First-principles data

Ti2RuSi2 (P4/mbm), -0.8% uniaxial strain along [100] by r²SCAN -> volume 14.5 Å³/atom
Sc3Co2Ga (P4/mmm), no spin by WC -> density of states within about 0.4 eV of the Fermi level 0.621 states/eV per atom
FeCoB2 (Amm2) by PBEsol -> lattice constant a 3.001 Å, lattice constant b 2.830 Å, lattice constant c 7.256 Å, density 7.351 g/cm³, mean distance to the nearest neighbour 1.959 Å
ordered Sn2CTe0.5Se0.5 (P-6m2), at 3 GPa by HISS -> density of states within about 0.2 eV of the Fermi level 0.266 states/eV per atom